Simulation summary

Ni (Fm-3m), free-standing 1.1 nm thick (110) film, 9 atomic layers
functional: r2SCAN on rescaled PBEsol geometries
max. site magnetic moment: 0.87 μB
algebraically smallest magnetic moment on any atom (largest moment defined as positive): 0.68 μB
sum of local magnetic moments per 9-atom cell: 6.81 μB

VSi2 (P6222), free-standing 2.32 nm thick (0001) film, 11 atomic layers
functional: r2SCAN
remark: magnetic here, unlike the bulk, perhaps spuriously
max. site magnetic moment: 1.39 μB
algebraically smallest magnetic moment on any atom (largest moment defined as positive): -0.02 μB
sum of local magnetic moments per 33-atom cell: 4.57 μB